We ran RPBE on rescaled r2SCAN geometries on one fluorine atom introduced into the amorphous Hf41Si11N48 structure (in one cell, at the highest saddle of the easiest endless path, with nearby atoms Si 1.79, Hf 2.09, N 2.66 Å away, without zero-point energy) (remark: not checked against measurements; for H in metallic glasses such barriers are mostly above the measured ones; a learned potential made the glass) and found that its activation energy of permeation (per atom, from F2 gas) is -1.98 eV and its activation energy of diffusion is 3.18 eV.
We ran PBEsol on rescaled r2SCAN geometries on one hydrogen atom introduced into the amorphous Ta75Si25 structure (individual cell, highest-lying saddle on the easiest path for long-range transport, Ta at 1.84, 1.86, 1.86 Å, zero-point vibrational energy omitted) (remark: the same calculation in r2SCAN missed its lab check on diffusion barriers; for H in metallic glasses such barriers are mostly above the measured ones; a learned potential made the glass) and found that its activation energy of permeation (per atom, from H2 gas) is 0.01 eV and its activation energy of diffusion is 0.65 eV.
When an extra N atom in amorphous Ta4N (mean over cells, without zero-point energy) is calculated with RPBE on rescaled r2SCAN geometries (remark: not checked against measurements; exchange with the host's own atoms wasn't searched, and may be easier; for H in metallic glasses such barriers are mostly above the measured ones; a learned potential made the glass), the activation energy of permeation (per atom, from N2 gas) is -0.17 eV and the activation energy of diffusion is 1.99 eV.
We ran DFT-r2SCAN on one oxygen atom introduced into the amorphous Mo36Si18N46 structure (not ZPE-corrected, mean across cells) (remark: not checked against measurements; the glass itself settled at a saddle, which makes this unsure; for H in metallic glasses such barriers are mostly above the measured ones; a learned potential made the glass) and found that its activation energy of permeation (per atom, from triplet O2 gas) is -0.44 eV.
We ran RPBE on rescaled r2SCAN geometries on one helium atom introduced into the amorphous Ta2N structure (not ZPE-corrected, mean across cells) (remark: not checked against measurements; a cell of the glass isn't fully settled; the settled glass's own saddles weren't calculated, which makes the barrier unsure; one hop may have a higher saddle; for H in metallic glasses such barriers are mostly above the measured ones; a learned potential made the glass) and found that its activation energy of permeation (per atom, from He gas) is 4.14 eV.
When one helium atom introduced into the amorphous MoN structure (in one cell, at the highest saddle of the easiest endless path, with nearby atoms Mo 1.83, N 1.84, N 1.96, N 1.99, Mo 2.27 Å away, without zero-point energy) is calculated with PBEsol on rescaled r2SCAN geometries (remark: not checked against measurements; a lower path may have been missed; for H in metallic glasses such barriers are mostly above the measured ones; a learned potential made the glass), the activation energy of permeation (per atom, from He gas) is 3.59 eV and the activation energy of diffusion is 2.59 eV.
We ran DFT-r2SCAN on an extra C atom in amorphous Ir45Ta55 (in one cell, at the highest saddle of the easiest endless path, with nearby atoms Ir 1.99, Ta 2.06, Ta 2.12 Å away, without zero-point energy) (remark: not checked against measurements; for H in metallic glasses such barriers are mostly above the measured ones; a learned potential made the glass) and found that its activation energy of permeation (per atom, from diamond) is 1.40 eV and its activation energy of diffusion is 3.02 eV.
When one chlorine atom introduced into the amorphous W4N structure (in one cell, at the highest saddle of the easiest endless path, with nearby atoms W 2.29, W 2.33, W 2.37, N 2.58, W 2.58, W 2.83, W 2.90 Å away, without zero-point energy) is calculated with DFT-r2SCAN (remark: not checked against measurements; for H in metallic glasses such barriers are mostly above the measured ones; a learned potential made the glass), the activation energy of permeation (per atom, from Cl2 gas) is 3.19 eV and the activation energy of diffusion is 2.87 eV.